Simulation summary

| crystal | space group | theory | remark | computed VBM–CBM gap [eV] | expt. |
|---|---|---|---|---|---|
| orthorhombic VCoAl | Cmcm | DFT-PBEsol | - | 0.00 | - |
| Ca3In2Ge3 | Pnma | DFT (r2SCAN) | - | 0.00 | - |
| Zn2AuAlS4 | I-42m | hybrid DFT (HSE06) | - | 2.61 | - |
| monoclinic Cs12Hg11SnSb12Se36 | Cm | HSEsol | - | 1.42 | - |
| orthorhombic Pr4Mg5Ge6 | Cmc2_1 | DFT (r2SCAN) | 4f levels left out | 0.00 | - |
| tetragonal NaAg4F5 | I4/m | hybrid DFT (HSE06) | - | 1.75 | - |
| orthorhombic ScSbS3 | Pnma | HSE06 with spin-orbit coupling | - | 2.07 | - |
| monoclinic BaSr5Nb36O96 | C2 | hybrid DFT (HSE06) | - | 3.37 | - |
| tetragonal CaB2C2 | I4/mcm | hybrid DFT (HSE06) | - | 1.00 | - |
| triclinic Sr4Sn11MoO16 | P1 | hybrid DFT (HSE06) | - | 1.45 | - |
| rhombohedral Mg2ScSbO6 | R3 | r²SCAN+rVV10 | - | 4.64 | - |
| chalcopyrite copper aluminium disulphide | - | HSEsol | - | 3.07 | band gap = 3.49 eV (chalcopyrite) |